Simulation summary

Task: estimate the TASK result for an O vacancy near the interface of amorphous Al2O3 on bixbyite In2O3(001) (5.2 Å into the amorphous Al2O3 from interface 1) (remark: one site in one model; one charge is only metastable; the defect moves or rebonds away from this site; the same calculation in HSE06 missed its lab check).
Answer: thermodynamic charge transition level ε(+1/0) above the valence-band maximum of bixbyite In₂O₃ 3.69 eV